Relaxed structures from a DFT study of interstitial O near the interface of SiO2 on 4H-SiC(1-100)

They can include metastable forms and reference structures, such as a clean host or a free molecule. Learned potentials proposed many of the starting structures, and made any amorphous part.

A periodic cell (C160H8O139Si224, charge -2), relaxed in HSE06:
531
Lattice="12.3112 10.0772 0 -12.3112 10.0772 0 -0.1149 0.7693 25.09" pbc="T T T"
Si -4.686 5.153 0.21
Si 4.57 5.26 0.186
C -4.549 7.059 0.22
C -7.702 7.18 0.172
C 1.505 7.174 0.25
C 4.63 7.178 0.153
H -9.265 10.022 0.189
H 3.051 10.018 0.184
Si -4.682 15.206 0.175
Si 4.521 15.343 0.183
Si 1.497 5.284 0.33
C 7.762 7.066 0.251
Si 1.472 15.363 0.337
C 1.494 17.252 0.255
Si -1.557 5.137 0.37
C -1.567 7.028 0.375
Si -1.586 15.209 0.379
C -1.578 17.104 0.367
Si 3.041 2.782 1.141
C -3.154 4.533 1.149
Si 3.081 7.749 1.126
Si 6.182 7.749 1.073
Si -9.252 7.755 1.141
Si -6.144 7.763 1.071
Si -6.205 12.782 1.149
Si 3.027 12.856 1.138
C 6.072 14.643 1.067
C -6.242 14.652 1.122
Si -0.006 2.643 1.174
Si -3.118 2.687 1.242
C -0.003 4.53 1.188
C 3.047 4.673 1.2
Si 9.211 7.742 1.216
Si -3.092 7.752 1.211
Si -0.02 7.752 1.183
C -9.259 9.623 1.212
C -6.137 9.643 1.179
C -3.11 9.644 1.2
C -0.067 9.629 1.209
C 3.053 9.621 1.208
C 6.172 9.645 1.18
C 9.202 9.649 1.203
Si -0.016 12.722 1.177
Si -3.12 12.787 1.248
Si 6.097 12.756 1.15
C -3.143 14.618 1.207
C -0.012 14.608 1.196
C 3.034 14.748 1.201
Si -0.039 17.827 1.181
C -0.068 19.709 1.211
C 1.537 2.082 2.046
Si -7.709 10.279 2.033
Si 1.508 10.264 2.048
Si 4.601 10.272 2.03
C -7.752 12.172 2.024
C 1.533 12.157 2.046
C 4.552 12.173 2.017
C -1.559 2.077 2.086
Si -10.805 10.266 2.051
Si -4.639 10.266 2.099
Si -1.58 10.26 2.107
Si 7.67 10.258 2.099
Si 10.729 10.258 2.107
C -1.56 12.149 2.095
C -4.672 12.157 2.083
C 7.637 12.157 2.078
Si -6.201 5.211 2.883
Si -3.126 5.208 2.926
Si 6.111 5.211 2.896
C -6.16 7.11 2.868
C -0.021 7.097 2.947
C 3.064 7.135 2.924
C 6.149 7.114 2.881
Si -3.123 15.284 2.944
C -0.026 17.175 2.949
C 3.057 17.212 2.93
Si -0.021 5.197 2.955
Si 3.057 5.247 2.958
C -3.1 7.103 2.961
Si -0.031 15.273 2.961
Si 3.046 15.325 2.959
C -3.097 17.184 2.976
Si -1.563 2.701 3.84
Si 1.521 2.705 3.822
C -4.665 4.591 3.809
C -1.578 4.589 3.825
C 4.585 4.599 3.834
Si -4.644 7.734 3.817
Si -1.557 7.73 3.839
Si 1.521 7.743 3.821
Si 4.61 7.748 3.791
Si 7.668 7.731 3.821
Si -7.705 7.751 3.789
C -10.805 9.632 3.83
C -7.711 9.637 3.814
C 1.505 9.632 3.828
C 4.598 9.639 3.814
Si -7.735 12.788 3.806
Si -4.656 12.786 3.836
Si -1.564 12.781 3.846
Si 1.515 12.782 3.823
Si 4.572 12.783 3.802
Si 7.655 12.78 3.832
C -4.664 14.671 3.831
C -1.574 14.667 3.849
C 4.586 14.675 3.815
Si -1.561 17.806 3.845
Si 1.513 17.821 3.826
C 1.517 4.595 3.851
C -4.638 9.621 3.856
C -1.569 9.617 3.864
C 7.673 9.622 3.857
C 10.744 9.62 3.865
C 1.514 14.672 3.854
Si -0.025 0.184 4.724
C -0.023 2.081 4.715
Si -9.257 10.261 4.701
Si -6.182 10.266 4.711
Si -3.103 10.26 4.736
Si -0.026 10.261 4.724
Si 3.051 10.26 4.699
Si 6.127 10.263 4.708
Si 9.208 10.257 4.734
C -9.262 12.156 4.709
C -6.195 12.157 4.702
C -3.107 12.156 4.728
C -0.024 12.157 4.721
C 3.046 12.157 4.705
C 6.114 12.157 4.693
C 9.205 12.156 4.719
Si -4.651 5.227 5.587
Si -1.571 5.226 5.598
Si 1.51 5.227 5.62
Si 4.589 5.228 5.596
C -7.712 7.124 5.577
C -4.642 7.118 5.594
C -1.562 7.116 5.613
C 1.514 7.121 5.608
C 4.598 7.125 5.582
C 7.67 7.119 5.602
Si -4.651 15.304 5.599
Si -1.57 15.303 5.612
Si 1.505 15.304 5.623
Si 4.588 15.305 5.587
C -1.56 17.194 5.621
C 1.512 17.198 5.613
Si -0.031 2.709 6.482
C -3.105 4.597 6.481
C -0.04 4.598 6.5
C 3.053 4.598 6.506
Si -6.177 7.748 6.471
Si -3.101 7.747 6.487
Si -0.027 7.745 6.499
Si 3.06 7.744 6.481
Si 6.135 7.747 6.474
C -9.26 9.632 6.481
C -6.178 9.635 6.482
C -3.096 9.634 6.506
C -0.029 9.632 6.498
C 3.046 9.633 6.478
C 6.132 9.635 6.48
C 9.217 9.634 6.504
Si -9.265 12.785 6.474
Si -6.185 12.785 6.463
Si -3.101 12.787 6.496
Si -0.034 12.787 6.489
Si 3.041 12.785 6.471
Si 6.124 12.783 6.454
Si 9.211 12.785 6.487
C -6.19 14.672 6.48
C -3.105 14.675 6.499
C -0.039 14.676 6.512
C 3.052 14.676 6.501
C 6.12 14.671 6.465
Si -3.101 17.822 6.493
Si -0.029 17.821 6.506
Si 3.059 17.821 6.482
C -0.025 19.71 6.498
Si 4.588 10.263 7.346
C -7.72 12.159 7.333
C 4.588 12.159 7.322
C 7.664 12.161 7.344
C -1.558 2.092 7.39
C 1.5 2.083 7.357
Si -10.799 10.265 7.371
Si -7.719 10.264 7.353
Si -4.639 10.27 7.369
Si -1.559 10.271 7.392
Si 1.508 10.266 7.371
Si 7.673 10.267 7.362
Si 10.755 10.269 7.389
C -4.647 12.162 7.36
C -1.56 12.169 7.401
C 1.497 12.16 7.36
C -6.168 7.122 8.24
C 6.145 7.122 8.243
Si -6.187 15.307 8.242
Si 6.12 15.307 8.229
Si -3.101 5.234 8.257
Si -0.047 5.231 8.279
Si 3.056 5.228 8.286
C -3.099 7.127 8.263
C -0.036 7.123 8.284
C 3.061 7.122 8.268
Si -3.103 15.311 8.274
Si -0.051 15.308 8.29
Si 3.05 15.305 8.285
C -3.098 17.204 8.269
C -0.036 17.2 8.291
C 3.061 17.199 8.27
Si 1.491 2.704 9.122
C -4.655 4.602 9.087
C 1.49 4.594 9.148
Si -7.69 7.739 9.138
Si 1.514 7.749 9.148
Si 4.621 7.737 9.133
Si -4.637 7.757 9.14
Si 7.676 7.754 9.144
C -10.803 9.634 9.147
C -7.711 9.623 9.119
C -4.631 9.642 9.138
C 1.502 9.636 9.148
C 4.594 9.622 9.108
C 7.683 9.641 9.131
Si -7.714 12.789 9.084
Si -4.647 12.794 9.126
Si 1.485 12.781 9.127
Si 4.591 12.789 9.07
Si 7.663 12.792 9.107
C -4.656 14.68 9.112
Si -1.556 2.72 9.174
C -1.583 4.612 9.205
C 4.612 4.6 9.175
Si -1.578 7.755 9.174
C -1.554 9.644 9.169
C 10.763 9.644 9.165
Si -1.56 12.798 9.188
C -1.584 14.689 9.221
C 1.486 14.671 9.158
C 4.606 14.678 9.164
Si -1.579 17.831 9.183
Si 1.514 17.825 9.152
C -9.257 12.131 9.911
C 3.053 12.131 9.904
C 6.108 12.156 9.94
Si -9.248 10.234 10.003
Si 3.062 10.234 9.997
Si -6.18 10.276 9.99
Si -3.095 10.283 10.036
Si 6.127 10.274 9.97
Si 9.221 10.284 10.024
C -6.199 12.16 9.967
C -3.115 12.166 10.022
C 9.196 12.167 9.999
C -0.01 2.105 10.096
Si -0.022 10.277 10.076
C -0.015 12.182 10.108
Si -0.014 20.354 10.069
Si -4.666 5.245 10.829
Si 1.486 5.243 10.911
C -7.647 7.121 10.921
C -4.633 7.142 10.917
C 1.52 7.133 10.924
C 4.664 7.122 10.914
C 7.68 7.146 10.923
Si -4.666 15.321 10.862
Si 1.471 15.319 10.927
C 1.516 17.21 10.929
Si 4.655 5.228 10.986
Si -1.593 5.266 11.01
C -1.598 7.158 10.977
Si -1.598 15.341 11.029
Si 4.642 15.305 10.974
C -1.602 17.237 10.99
Si -9.271 12.785 11.608
Si 3.034 12.784 11.601
C 3.036 4.596 11.734
C 6.137 9.693 11.728
Si -6.238 12.773 11.725
Si 6.064 12.764 11.69
C 3.028 14.672 11.737
C -3.194 4.58 11.767
Si 3.113 7.706 11.76
Si -6.136 7.812 11.814
Si -3.136 7.827 11.846
Si -0.03 7.766 11.798
Si 6.171 7.819 11.804
C -9.232 9.577 11.782
C 3.078 9.578 11.776
C -6.171 9.685 11.753
C -3.093 9.702 11.818
C 9.23 9.713 11.808
Si -3.104 12.771 11.796
Si 9.209 12.781 11.764
C 6.205 14.635 11.837
C -3.194 14.65 11.796
Si -0.032 17.848 11.804
Si 3.109 17.781 11.765
Si -0.006 2.764 11.909
C -0.042 4.658 11.916
C -0.016 9.63 11.865
Si -0.017 12.838 11.927
C -6.1 14.646 11.89
C -0.057 14.736 11.95
Si -3.141 17.915 11.859
C -0.006 19.715 11.857
Si -7.717 10.289 12.641
Si 4.596 10.291 12.63
Si 7.652 10.354 12.62
C 1.613 12.134 12.641
C -7.794 12.178 12.587
C -4.706 12.207 12.643
C 4.515 12.181 12.578
C 7.606 12.216 12.598
C -1.577 2.111 12.675
C 1.619 2.061 12.652
Si -10.736 10.23 12.682
Si 1.571 10.228 12.672
Si -4.661 10.337 12.663
Si 10.778 10.321 12.746
C -1.577 12.162 12.712
Si -1.551 10.289 12.767
O -3.62 4.939 13.124
O 3.285 6.935 13.209
O -3.6 15.022 13.152
O 3.277 17.006 13.214
O -0.081 7.1 13.295
O -0.08 17.196 13.304
Si 2.998 5.347 13.436
O -5.921 7.496 13.436
O 6.363 7.518 13.424
Si 2.971 15.42 13.441
O -3.333 7.555 13.468
Si 7.149 14.522 13.498
O -3.364 17.675 13.482
Si 0.089 5.509 13.606
Si -5.133 14.541 13.588
H -1.645 2.481 13.706
H -1.643 12.541 13.741
Si 0.052 15.607 13.659
O 7.313 12.91 13.845
O 2.13 2.538 13.931
O 2.119 12.608 13.919
O -4.987 12.914 13.883
H -7.676 9.832 14.044
H 4.638 9.835 14.033
O 7.595 9.766 14.128
Si -8.539 12.873 14.124
Si 3.756 12.867 14.115
O 1.573 5.26 14.173
O -10.557 9.716 14.206
O -4.694 9.709 14.169
O 1.729 9.708 14.193
O 1.551 15.339 14.188
O 4.016 4.42 14.299
Si -4.642 8.082 14.302
Si 7.623 8.14 14.296
O -1.504 9.777 14.316
O 10.917 9.912 14.31
O 3.987 14.491 14.311
O -5.7 5.108 14.83
O -0.897 5.076 14.806
O -0.935 15.25 14.878
O -5.55 15.192 14.975
O -8.091 12.195 15.488
O 4.173 12.183 15.487
Si 1.769 8.997 15.643
O 2.804 7.746 15.722
O 2.81 17.812 15.725
Si 1.775 19.071 15.653
Si -1.101 19.531 15.84
O -4.62 7.768 15.88
O 7.552 7.918 15.869
O 0.243 8.519 15.932
Si -1.117 9.409 15.851
O 0.242 18.606 15.921
O -1.225 3.072 16.45
Si -0.921 4.657 16.37
O 5.054 6.388 16.449
O 9.878 8.821 16.404
Si 6.122 15.222 16.368
O -7.213 6.4 16.474
O -1.283 13.226 16.454
Si -1.016 14.828 16.461
Si -6.113 15.292 16.512
O -2.337 8.678 16.586
O -9.999 10.081 16.739
O 2.287 10.106 16.71
O -0.776 10.739 16.661
Si -8.316 7.515 16.826
Si 3.988 7.516 16.828
O 11.596 10.684 16.796
Si -8.04 12.932 16.935
Si 4.191 12.926 16.928
O -6.754 13.867 16.979
O 5.498 13.851 16.951
O 3.019 3.86 17.146
O 0.505 4.911 17.13
O -2.138 5.404 17.099
Si 8.471 8.465 17.137
O -7.667 9.005 17.081
O 4.611 9.02 17.1
O 2.982 13.972 17.146
O -4.838 5.219 17.198
Si -3.784 8.305 17.201
O 0.461 15.038 17.167
O -2.17 15.573 17.249
Si -0.591 12.125 17.404
Si -0.552 2.017 17.478
O -4.951 15.56 17.524
O 0.966 12.512 17.612
O 0.994 2.417 17.718
Si -8.689 10.139 17.708
Si 3.574 10.147 17.705
Si 1.526 14.012 17.84
Si 1.583 3.918 17.857
O -4.571 9.535 17.922
O 7.79 9.8 17.862
O -8.087 11.629 17.91
O 4.17 11.643 17.919
Si -3.486 5.495 17.987
O 3.212 7.111 18.197
O 3.236 17.179 18.197
O -3.613 17.402 18.176
O -3.61 7.097 18.296
Si -3.473 15.656 18.302
O -3.562 13.896 18.659
O -1.222 2.12 18.932
O -1.173 12.088 18.887
O -3.429 4.376 19.162
O -9.09 9.583 19.178
O 3.121 9.604 19.161
O 1.807 4.32 19.401
Si 7.977 10.255 19.43
O 1.761 14.347 19.403
Si -9.035 7.999 19.547
Si 3.285 8.027 19.534
Si -4.355 10.064 19.473
O -2.773 9.664 19.607
O 9.531 9.829 19.653
O 7.866 11.915 19.748
O -4.559 11.655 19.767
O -3.1 15.927 19.9
O 4.754 7.811 20.128
Si -3.838 13.168 20.056
O -7.602 7.677 20.209
Si 8.554 13.325 20.312
O 2.032 7.614 20.439
O -0.668 8.102 20.397
O -5.354 9.146 20.418
O 6.911 9.418 20.366
O 1.975 17.72 20.398
O -0.702 18.235 20.416
Si -1.031 2.134 20.541
Si -1.083 12.186 20.491
Si -1.688 9.334 20.75
Si -1.739 19.443 20.791
Si 1.206 4.312 20.901
O -2.513 12.74 20.941
Si 1.136 14.382 20.892
O 0.203 3.051 21.035
O 6.997 6.785 20.996
Si 6.102 8.107 20.971
O -0.82 10.672 21.037
O 0.104 13.146 21.037
O -2.402 2.798 21.073
O 0.395 5.712 21.096
Si 0.591 7.323 21.091
Si -6.275 7.97 21.076
O 11.477 10.699 21.079
O -4.566 14.243 21.094
O 0.373 15.804 21.078
Si 0.542 17.416 21.078
Si -4.065 15.823 21.188
O -5.467 6.576 21.271
O 7.787 14.227 21.457
O 2.431 4.119 21.973
O -2.679 8.973 21.97
O 9.573 8.989 21.993
O 2.372 14.185 21.971
Si -4.539 5.608 22.186
O -3.089 16.502 22.333
O -3.12 6.424 22.355
O -6.842 8.309 22.544
O 5.51 8.344 22.465
O 0.64 7.886 22.593
O 0.639 17.954 22.589
Si -2.973 7.882 23.083
O -9.375 8.97 23.143
O 2.96 8.953 23.13
Si -3.03 17.92 23.085
Si 2.752 4.495 23.515
Si 2.713 14.57 23.505
Si -7.837 8.919 23.632
Si 4.517 8.895 23.588
O -4.998 5.436 23.745
Si 1.431 8.783 23.655
O -11.546 10.29 23.707
O 0.781 10.291 23.708
O 4.992 10.465 23.746
Si 1.405 18.856 23.658
O 4.088 5.405 23.78
O -7.326 10.472 23.757
O -4.937 15.467 23.818
O 4.068 15.481 23.768
O 1.46 5.402 23.929
O -4.338 8.221 23.934
O -1.808 10.93 23.919
O 10.5 10.94 23.921
O -4.655 10.973 23.898
O 7.654 10.988 23.885
O 1.442 15.488 23.934
H -1.63 5.487 24.049
O 7.967 8.264 23.977
O -1.722 18.151 24.049
O -1.692 8.092 24.058
H -1.66 15.543 24.065
Si -0.325 1.029 24.585
O 2.858 3.25 24.592
Si -0.32 11.105 24.581
Si -6.133 11.192 24.576
Si 6.178 11.177 24.573
Si -3.23 11.288 24.625
Si 9.076 11.272 24.626
O 2.849 13.332 24.586
O -0.085 2.646 24.788
O -0.084 12.72 24.792
O -6.373 12.784 24.783
O 5.95 12.786 24.767
O 9.094 12.896 24.836
O -3.196 12.894 24.853
